According to hybrid DFT (HSE06), the (100) surface of SrAu2ZnGa (space group I-4m2) (6.4 Å film) has a work function φ of 3.42 eV.

According to DFT (PBEsol), a film with its surfaces parallel to the (100) planes of manganese aluminum silicide Mn2AlSi (thickness ≈ 8 Å, indices referred to the ordered cell, In substituted for the outermost Al) has a work function φ of 4.42 eV.

At the DFT (r2SCAN) level, η-trimanganese dinitride(110) (space group I4/mmm) (film thickness 7.9 Å) (remark: not the ground state) shows a work function φ of 3.56 eV.

According to DFT (PBEsol), the (100) surface of SrCoNiP2 (space group I-4m2) (5.7 Å film) has a work function φ of 3.76 eV.

According to DFT (PBEsol), a (001) film of LaPdIn2 (about 11 Å thick, with Sn for the outermost In) has a work function φ of 4.18 eV.

At the r2SCAN+SOC level, the (010) facet of Pt5Sn intermetallic (space group Cmmm) (film thickness 11.9 Å) shows a work function φ of 5.44 eV.

According to WC, a film with its surfaces parallel to the (001) planes of Mg4Y3Cu2 intermetallic (thickness ≈ 8 Å, indices referred to the ordered cell, Sc substituted for the outermost Y) has a work function φ of 2.53 eV.

According to hybrid DFT (HSE06), the (001) surface of NiSbTe (space group P213) (9.4 Å film) has a work function φ of 4.57 eV.

According to DFT (r2SCAN), the (010) facet of Mn5FeCo6 intermetallic (space group Cmmm) (film thickness 11.9 Å) has a work function φ of 4.39 eV.

According to hybrid DFT (HSE06), the (110) facet of NbRh intermetallic (space group Pmma) (film thickness 6.5 Å) has a work function φ of 3.85 eV.

At the DFT (r2SCAN) level, the (0001) facet of Ag3Al4 intermetallic (space group R-3m) (film thickness 15.2 Å) shows a work function φ of 4.65 eV.

At the optB88-vdW level, the (110) facet of Sc2ZrPd3 intermetallic (space group P4/mmm) (film thickness 9.1 Å) shows a work function φ of 3.32 eV.

At the DFT (r2SCAN) level, the (101) facet of barium lanthanum oxide BaLa2O2 (space group I4/mmm) (film thickness 8.1 Å) shows a work function φ of 2.22 eV.

At the r2SCAN+D3(BJ) level, the (100) facet of W2IrRh intermetallic (space group I4/mmm) (film thickness 5.8 Å) shows a work function φ of 4.67 eV.

At the v2-sregTM level, a film with its surfaces parallel to the (101) planes of TaAu intermetallic (approximately 8 Å thick, {221} in cubic notation) shows a work function φ of 4.36 eV.

According to SOGGA, the (001) facet of zirconium titanium carbide Zr2Ti3C5 (space group Immm) (film thickness 7.9 Å) has a work function φ of 3.34 eV.